ordered Hf<sub>0.5</sub>Zr<sub>0.5</sub>O<sub>2</sub> (space group Pc), complex formed by a fluorine substitutional on oxygen and a titanium substitutional on hafnium, polar orthorhombic phase, Hf and Zr in alternate (001) planes, charge +2, spin 1/2, on the O site with 1 Hf and 2 Zr at a mean 2.11 Å, about C1 symmetry, nucleus: O with 1 Ti at 2.10 Å, 1 Hf at 2.16 Å, 1 O at 2.22 Å and 1 Zr at 2.36 Å, with the most spin by r2SCAN on HSE06 geometries (remark: in a test radical the isotropic part was over 25% off the all-electron value) → ¹⁷O isotropic hyperfine coupling constant -89.6 MHz, ¹⁷O anisotropic HFCC A<sub>aniso</sub> (A∥ = A<sub>iso</sub> + 2A_aniso) -85.8 MHz
F interstitial in an electrode/dielectric/electrode stack of (001)-oriented monoclinic HfO<sub>2</sub> between TiN(111), 1.3 angstrom from the electrode's outer atomic plane at interface no. 1, 6.3×10¹³ per square centimetre by DFT (r2SCAN) (remark: one site in one model; not checked against measurements) → formation energy at the metal gate Fermi level, chemical potential from F<sub>2</sub> molecules -4.55 eV
amorphous In-Ga-Zn oxide (In:Ga:Zn = 2:3:1), O atom (bonded to 3 In and 1 Ga at 1.98 to 2.28 Å), defect-free, quenched sample 8 by DFT (r2SCAN) (remark: such values missed their lab check; a learned potential made the glass) → ¹⁷O quadrupolar coupling constant C_Q -2.58 MHz, η (EFG) 0.78
bare (100) surface of TiN, ordered monolayer of C6H6O (R-OH → RO* + ½ H2, R = phenyl), molecular coverage 3.74 nm⁻², 1 per periodic cell by rev-vdW-DF2 → avg. no. of bonds to substrate 1 per molecule, bond length between the molecule's anchoring O atom and the substrate Ti 1.88 Å
bare Cu(100), ordered monolayer of the sulfonic acid C4H10O3S (R-SO3H → RSO3* + ½ H2, R = butyl), 4.51 molecules per nm², 2 per cell by r2SCAN+rVV10 on rev-vdW-DF2 geometries (remark: this kind of calculation missed its lab check; such changes were mostly too negative) → ΔWF upon coating -1.23 eV
metathesis reaction SnH<sub>3</sub>Cl + AlH<sub>3</sub> → SnH<sub>4</sub> + AlH<sub>2</sub>Cl in the gas phase by ωB97X-D3(BJ) → entropy change of the reaction at 298 K and 1 bar -1.6 J/(mol K), ΔZPE of reaction 1.8 kJ/mol
reaction of aqueous HF and H<sub>3</sub>O⁺ with the B(NH<sub>2</sub>)<sub>2</sub>–NHB(NH<sub>2</sub>)<sub>2</sub> cluster (BN model) breaking the B–N bond, explicit solvation by 3 extra waters, 1 molar etchant in preassociated form, associative channel by ωB97M-V/SMD//B3LYP-D4 (remark: this method missed its lab check; probably overstates the barrier, as another protonated group would leave first) → activation free energy at 25 °C (largest rise from the reactants or any earlier minimum) 75.2 kJ/mol, log₁₀(k<sub>TST</sub>/s⁻¹) per bond (25 °C, [preassociated etchant] = 1 M) -0.4
H<sub>2</sub>O<sub>2</sub> oxidation of the Si–H bond of the Si model cluster SiH(SiH<sub>3</sub>)<sub>2</sub>–H in water, 1 further explicit water, etchant at 1 mol/L, multistep oxidation by ωB97M-V/SMD//B3LYP-D4 (remark: this method missed its lab check; the change with temperature is unreliable) → activation free energy at 80 °C (largest rise from the reactants or any earlier minimum) 163.3 kJ/mol, log10(k<sub>Eyring</sub>/s⁻¹) per bond at 80 °C with 1 mol/L etchant -11.3
monoclinic HfO2 (space group P21/c), C on O's site next to W on Hf's site, charge +2, on the O site with 3 Hf at 2.04 to 2.14 Å, atom: O with 1 C at 1.48 Å, 1 W at 2.14 Å and 2 Hf at 2.23 to 2.24 Å, 1.5 Å from the defect by r2SCAN ΔSCF (remark: such values missed their lab check) → O 1s BE shift referenced to the same crystallographic site in the pristine host 2.61 eV, O 1s core-level shift with respect to the site-averaged pristine bulk value 2.37 eV, O 1s BE shift due to initial-state effects, relative to the same lattice site in the pristine bulk 2.78 eV, final-state contribution to the O 1s core-level shift relative to the same site in the perfect crystal -0.17 eV
gaseous AlMe(OH)2, name: dihydroxo(methyl)aluminium by binary-encounter-Bethe (BEB) theory on G0W0 levels//ωB97X-D3(BJ) (remark: not checked against measurements) → k<sub>iz</sub> (Maxwellian, T<sub>e</sub> = 2 eV) 1.4e-16 m³/s, k<sub>iz</sub> (Maxwellian, T<sub>e</sub> = 3 eV) 1.4e-15 m³/s, k<sub>iz</sub> (Maxwellian, T<sub>e</sub> = 5 eV) 1.1e-14 m³/s, k<sub>iz</sub> (Maxwellian, T<sub>e</sub> = 10 eV) 6.3e-14 m³/s
a regular Ge-Ge bond near the interface of GeO2 on Ge(001) (model 2), 0.0 Å into the Ge from interface 1, total charge 0, reaction: Ge-Ge + H2O → Ge-OH + H-Ge by HISS (remark: one path at one site in one model; the bonds that change differ from those named; not checked against measurements) → ΔE<sub>IS</sub> vs. neutral site + H<sub>2</sub>O(g) 0.03 eV, apparent activation energy relative to the separated neutral site and gas-phase H<sub>2</sub>O 2.02 eV, energy of the final state with respect to the neutral site plus free H<sub>2</sub>O 0.79 eV
clean (110) surface of In<sub>0.5</sub>Ga<sub>0.5</sub>As, etch step *GaBr2 + Br2(g) → *GaBr2-Br + Br (on 1 As), where Br is shared with In (Br2 splitting its Br-Br bond; once the site has reacted with 2 Br2), 1.46 nm² surface cell by r2SCAN+rVV10 (remark: not checked against measurements; a barrierless path may exist; a higher saddle may lie on the way; a lower path may exist; the alloy is an ordered stand-in; the reference surface relaxed to a lower form; the saddle covers only a later part of the step) → activation barrier from the start of the path 0.72 eV, transition state energy with respect to the separated reactants -2.18 eV
a shorted capacitor of wurtzite Al0.67Sc0.33N (0001) between Pt(111) electrodes, 8 cation planes thick, ordered alloy with zigzag chains of the rarer cation, fcc Pt strained to fit the film, abrupt single-domain model, with Ti in place of the metal of the electrode's first plane at its top interface by spin-polarized r2SCAN+rVV10 on geometries relaxed without spin (remark: not checked against measurements; an electrode reconstructed) → E<sub>up</sub> − E<sub>down</sub> per unit area 2.85 J/m2
h-BN (space group P6<sub>3</sub>/mmc), complex formed by a carbon substitutional on boron and a magnesium substitutional on boron, at the measured lattice, charge +1, C1 symmetry, atom: the defect's C, with 3 N as neighbours by DFT (r2SCAN) → on-site force constant along the stiffest axis (all other atoms fixed) 73.4 eV/Å², on-site force constant along the intermediate principal axis (all other atoms fixed) 55.6 eV/Å², on-site force constant along the softest direction (all other atoms fixed) 21.3 eV/Å²
Rh_Si in NbSi<sub>2</sub>(10-12) (Si termination, depth 1.9 Å) by r2SCAN+rVV10 on rescaled rev-vdW-DF2 geometries (remark: the same calculation in rev-vdW-DF2 missed its lab check on pure metals) → Rh_Si defect formation energy with chemical potentials from solid Rh and solid Si 0.99 eV, segregation energy E<sub>seg</sub> with respect to the same type of site at a depth of 4.1 Å (negative if this site is favoured) -0.50 eV
initially bare 4H-SiC(11-20) after adsorption of 29.8 O per nm², 1.07 nm² surface cell by r2SCAN+rVV10 (remark: a rebuilt layer, which a real surface needn't reach) → total number of ruptured back bonds in the cell 38
(110) surface of molybdenum, initially bare, with 4.8 fluorine atoms added per square nanometer, recoil ejection of MoF from the surface, MoF kicked as a unit along the outward surface normal, shared ligands included, bound by 10 Mo-Mo, 1 Mo-F and 2 F-Mo bonds, Mo 1.37 Å below the topmost atom, 0.84 nm² supercell, T = 0 K, one 9.81 eV recoil trajectory by r2SCAN molecular dynamics → mag. moment on the MoF (atomic spheres, 145.31 fs) 3.84 μB, mag. moment on the MoF (atomic spheres, 187.81 fs) 3.87 μB, mag. moment on the MoF (atomic spheres, 253.19 fs) 4.02 μB
O-site vacancy in amorphous quaternary In–W–Zn–O, In:W:Zn = 3:1:2, mean of the values at the individual sites by DFT (r2SCAN) (remark: a learned potential made the glass; probably too shallow; leaves out levels buried in the valence band, so may be too shallow; some of its traps are shallow in r2SCAN, and may ionise in a larger cell) → E<sub>KS</sub> − E<sub>CBM</sub> for the filled defect level, q = 0 -1.11 eV
bare Al(111) substrate, ordered monolayer of the phosphonic acid C10H6F17O3P (R-PO(OH)2 → RPO3H* + ½ H2, R = 1H,1H,2H,2H-perfluorodecyl), molecular coverage 3.63 nm⁻², 1 per periodic cell by r2SCAN+rVV10 on rev-vdW-DF2 geometries (remark: this kind of calculation missed its lab check; such changes were mostly too negative; a thicker slab binds a little more weakly) → ΔWF upon coating 0.41 eV
amorphous In-Ga-Zn-O (In:Ga:Zn = 3:2:1), O atom (neighbours Ga at 1.85 Å (which has 4 O), Ga at 1.88 Å (4 O), In at 2.20 Å (5 O)), defect-free quenched configuration #6, spectral broadening 1 eV, measured ZnO peak used as the energy calibration standard by r2SCAN with half a core hole (remark: such values missed their lab check; a learned potential made the glass) → O K-edge absorption onset at a cross section of 0.25 Mb 532.38 eV, E<sub>centroid</sub> (O K-edge XAS, 528–548 eV) 538.96 eV, O K-edge XAS peak position (1st of 2 peaks) 536.2 eV, absorption peak position E<sub>peak</sub> at the O K edge (peak 2 of 2) 545.0 eV
amorphous InGaZnO<sub>4</sub>, Zn atom (bonded to 5 O; 3.61 Å from the defect) at an O vacancy holding one H (charge -1; as H on metal; the missing O was bonded to 1 In, 1 Ga and 1 Zn; nearest metals Zn at 1.7 Å, In at 1.9 Å, Ga at 2.3 Å, Ga at 2.6 Å and Ga at 3.1 Å) by DFT (r2SCAN) (remark: not checked against measurements; a learned potential made the glass; it may ionize in a larger cell; metals trap two of the electrons, and in HSE06 such forms are almost never as stable as charge +1; without the cell's charged background, about 0.2 eV higher per unit of positive charge; with the core hole its sign may differ) → initial-state ΔBE(Zn 1s) vs. the Zn mean in the defect-free film -0.29 eV, Zn 1s binding energy shift in the initial-state approximation, relative to the same atom without the defect -0.02 eV
W_Ga-substituted α-Ga<sub>2</sub>O<sub>3</sub> (R-3c) at an W fraction of 1.56% on the Ga site, 6.5×10²⁰ cm⁻³, periodic array of neutral dopants, at the undoped r2SCAN lattice, site symmetry 3 by DFT (r2SCAN) (remark: not checked against measurements) → mean radius R<sub>1</sub> of the first coordination shell of W 2.087 Å, smallest interatomic separation between W and its nearest neighbors (NN) 2.063 Å, largest first-shell W–neighbor separation 2.111 Å, displacement of the W atom from its ideal lattice site 0.05 Å, spin magnetic moment per dopant atom 2.93 μB, mean NN distance d<sub>NN</sub> of the replaced atom (undoped host) 1.999 Å
the reaction cyclo[CH(SiCl)CHCHCHCH]* → cyclo[CH(Si)CHCHCHCH]* + Cl* on Si/Ti-terminated Ti5Si3(0001) by optB88-vdW//rev-vdW-DF2 (remark: not checked against measurements; the program warned about an electronic state) → energy change of the surface reaction, each species adsorbed on its own -1.31 eV
Si<sub>2</sub>N<sub>2</sub>O (amorphous, surface groups per nm²: 1.7 NH<sub>2</sub>, 3.4 OH, 3.4 NH), etch step (*N)(*O)2SiF + HF(g) → (*N)(*O)SiF2 + *OH (HF breaking the Si-O back bond), at the reacting Si, whose initial neighbours F, O, O and N sit at 1.59, 1.62, 1.62 and 1.70 Å, with cleavage of the 1.62 Å bond, lateral cell area 1.18 nm² by r2SCAN+rVV10 (remark: one patch of a glass that a learned potential made; one site of one small amorphous model; the surface is metastable, as it has a lower form) → Si-F distance at the transition state (a bond that the reaction forms) 2.12 Å, O-H distance at the transition state (a bond that the reaction forms) 1.05 Å, scissile F–H bond length in the transition structure 1.40 Å, scissile Si–O bond length in the transition structure 1.73 Å, transition-state imaginary frequency ν‡ (lower limit) 397 1/cm
O vacancy near the amorphous HfO<sub>2</sub>/amorphous Al<sub>2</sub>O<sub>3</sub> interface, 5.0 Å deep in a-Al<sub>2</sub>O<sub>3</sub> from interface 1, bonded to 3 Al, for E<sub>F</sub> at the valence band edge of a-HfO<sub>2</sub> and O<sub>2</sub> molecules as the reservoir by HISS (remark: one site in one model; includes a wider rearrangement of the stack; a lower state of another sort isn't counted; not converged with the cell's size; an unsure charge correction; a lower structure may be missing; not checked against measurements) → formation energy of the defect with charge q = +2 -1.28 eV
ZrN (space group Fm-3m), under (111)[-1-12] shear, all other stress components relaxed by DFT (PBEsol) → Cauchy shear stress at 1.4% shear strain 2.45 GPa, Cauchy shear stress at 3.5% shear strain 6.04 GPa, Cauchy shear stress at 7% shear strain 12.0 GPa, Cauchy shear stress at 10.5% shear strain 17.6 GPa, Cauchy shear stress at 14% shear strain 22.1 GPa, Cauchy shear stress at 17.5% shear strain 25.5 GPa
amorphous In-Ga-Zn-O (In:Ga:Zn = 3:1:1), O atom (bonded to 3 In and 1 Ga; 3.99 Å from the defect) at interstitial H (charge +1; as a hydroxyl; nearest metals In at 2.5 Å, Ga at 2.6 Å, Zn at 2.6 Å, In at 2.6 Å and In at 2.7 Å) by DFT (r2SCAN) (remark: such values missed their lab check; a learned potential made the glass) → ¹⁷O quadrupolar coupling constant C_Q 1.48 MHz, η (EFG) 0.57
the reaction Ru(cyclo[CCHCHCHCH])* → Ru* + cyclo[CCHCHCHCH]* on Ru/Si-terminated CsCl-type RuSi(110) precovered with 14.4 Si per nm², 0.97 nm² cell by harmonic transition-state theory on r2SCAN+rVV10//rev-vdW-DF2 (remark: the same calculation in rev-vdW-DF2 missed its lab check on clean surfaces' barriers; the surface itself rearranges; the layer rearranges into a higher form than its reference, and a lower one may exist; an adsorbed state may be short-lived; only an estimate, as no saddle converged) → decadic logarithm of the forward rate coefficient in s⁻¹ at 200 °C -11.0, decadic logarithm of the forward rate coefficient in s⁻¹ at 300 °C -6.6, decadic logarithm of the forward rate coefficient in s⁻¹ at 400 °C -3.6
Li/V co-doped rocksalt AlN with 12.5% Li and 12.5% V on the cation sites, fully relaxed, single Al<sub>36</sub>Li<sub>6</sub>V<sub>6</sub>N<sub>48</sub> SQS by HSE06 on r2SCAN+rVV10 geometries (remark: this method missed its lab check) → calculated energy gap (counting any defect levels) 1.37 eV
Hf (space group P63/mmc), C migration by the interstitial mechanism, in the fastest direction, nearly isotropic by RPBE + harmonic transition-state theory on rescaled r2SCAN geometries and vibrations (remark: the same calculation in r2SCAN missed its lab check on diffusivities) → log10 of the diffusion coefficient in m²/s at 100 °C -42.5, log10 of the diffusion coefficient in m²/s at 400 °C -26.0, log10 of the diffusion coefficient in m²/s at 800 °C -18.4, diffusion activation energy Q (from the slope of the Arrhenius plot at 400 °C) 2.74 eV, log10 D<sub>0</sub> (D<sub>0</sub> in m²/s, T = 400 °C) -5.5
(110) surface of tungsten, initially bare, with 7.1 hydrogen atoms added per square nanometer, recoil ejection of H from the surface, T = 0 K, cell area A = 0.85 nm², E<sub>recoil</sub> = 3.254 eV, outward and ⊥ surface, outermost H bound to 3 substrate W atoms, single trajectory by r2SCAN molecular dynamics → spin moment inside the atomic spheres of the hydrogen at 2.22 fs 0.00 μB, spin moment inside the atomic spheres of the hydrogen at 4.83 fs 0.00 μB, spin moment inside the atomic spheres of the hydrogen at 8.44 fs 0.22 μB, spin moment inside the atomic spheres of the hydrogen at 12.9 fs 0.32 μB, spin moment inside the atomic spheres of the hydrogen at 20.33 fs 0.36 μB
a free-standing (101) film of 6 cation layers cut from anatase (I41/amd) TiO2, 2×1 cell, bare, doped with 1 Ta for Ti and 1 N for O per 39 Å² cell, dopants in the second cation layer by r2SCAN+rVV10 (remark: not checked against measurements) → smallest Ta-to-N distance r<sub>min</sub> 1.92 Å, average change in bond vectors far from the dopants 0.00 Å